Compound & System & Theory & Remark & Initial-state O 1s core-level binding energy shift relative to the O average in the defect-free film [eV] & Initial-state contribution to the O 1s binding energy shift, referenced to the same atom with no defect present [eV] \\
\hline
In-Ga-Zn oxide (amorphous, 2:1:3 metal atomic ratio) & O atom (bonded to 1 In and 2 Zn; to 1 In and 3 Zn without the defect; 3.48 Å from the defect) at an O vacancy (charge +2; the missing O was bonded to 1 In, 1 Ga and 2 Zn; nearest metals Zn at 2.1 Å, Zn at 2.3 Å, In at 2.4 Å, Ga at 2.4 Å and Zn at 3.3 Å) & DFT (r2SCAN) & not checked against measurements; a learned potential made the glass; without the cell's charged background, about 0.2 eV higher per unit of positive charge; with the core hole its sign may differ & -0.60 & -0.15 \\
In-Ga-Zn oxide (amorphous, 3:2:1 metal atomic ratio) & O atom (bonded to 2 In and 1 Ga; 3.27 Å from the defect) at an O vacancy holding one H (charge +1; as H on metal; the missing O was bonded to 2 In and 1 Ga; nearest metals Ga at 1.8 Å, In at 2.2 Å, In at 2.3 Å, In at 3.6 Å and Ga at 3.7 Å) & DFT (r2SCAN) & not checked against measurements; a learned potential made the glass; without the cell's charged background, about 0.2 eV higher per unit of positive charge; with the core hole its sign may differ & -0.17 & 0.23 \\
In-Ga-Zn oxide (amorphous, 1:1:4 metal atomic ratio) & O atom (bonded to 4 Zn; 2.86 Å from the defect) at an O vacancy holding one H (charge -1; as H on metal; the missing O was bonded to 1 In and 2 Zn; nearest metals Zn at 1.6 Å, Zn at 1.8 Å, In at 1.8 Å, Zn at 2.8 Å and In at 2.9 Å) & DFT (r2SCAN) & not checked against measurements; a learned potential made the glass; metals trap two of the electrons, and in HSE06 such forms are almost never as stable as charge +1; without the cell's charged background, about 0.2 eV higher per unit of positive charge; with the core hole its sign may differ & -0.24 & -0.11 \\
In-Ga-Zn oxide (amorphous, 1:4:1 metal atomic ratio) & O atom (bonded to 3 Ga; 2.70 Å from the defect) at an O vacancy (charge +2; the missing O was bonded to 3 Ga; nearest metals Ga at 1.6 Å, Ga at 2.3 Å, Ga at 3.0 Å, Ga at 3.2 Å and Ga at 3.3 Å) & DFT (r2SCAN) & not checked against measurements; a learned potential made the glass; includes a lasting rearrangement of the glass; without the cell's charged background, about 0.2 eV higher per unit of positive charge; with the core hole its sign may differ & 0.29 & 0.31 \\